DFT results

compound  space group  system  method  result
Ti3Ni2Si4  C2/m  Ag substituting for Ni, 1 in 8  GGA-PBEsol  substitution energy E_sub 2.3 eV
Fr₂NaInBr₆  Fm3̄m, #225  neutral native In interstitial (Inᵢ), 30-atom cell, from the pure elements  PET-MAD-S 1.6 (machine-learned potential)  formation energy E_f 2.5 eV